Calculated properties

Within GGA-PBEsol, Cr2GaN [P63/mmc] is found to have a formation energy of -0.4 eV per atom.